BAs (P-6m2)
functional: LDA
remark: doubtful
m<sub>h</sub>* (harmonic average over directions): 0.292 m₀